compound, space group, case, functional, remark, formation energy [eV]
LiGeNbO₅, Pnma, "neutral antisite lithium on the niobium sublattice, 32-atom host supercell, chemical potentials taken from the elemental phases", BLYP, doubtful: it includes the strain energy of another functional's geometry, 11.4
ordered CdSe₀.₅Te₀.₅, P3m1, "neutral antisite tellurium on the selenium sublattice, 36-atom host supercell, chemical potentials taken from the elemental phases", PBE+D3(BJ), doubtful: it includes the strain energy of another functional's geometry, 0.4
Hf₂Ta₃Nb₃C₈ (hafnium tantalum niobium carbide), P1, "neutral antisite hafnium on the niobium sublattice (site 1 of 3), 32-atom host supercell, chemical potentials taken from the elemental phases", GGA-PBE, -, -0.8
CsAuBr₃ perovskite, I4/mmm, "neutral vacancy on the gold sublattice (2-fold site), 30-atom host supercell, chemical potentials taken from the elemental phases", MS2, doubtful: it includes the strain energy of another functional's geometry, 1.1